Calculated properties

| crystal | space group | method | result |
|---|---|---|---|
| ScCr2N3 | P-3m1 | r²SCAN+rVV10 | heat of formation -1.37 eV atom⁻¹ |
| Ni9 Ti1 Zr2 | R3̄m | DFT (r2SCAN) | ρ 8.51 g/cm^3; ΔE vs. competing phases 18 meV per atom; E_coh per atom 5.26 eV atom⁻¹; DOS at EF 0.32 per eV per atom |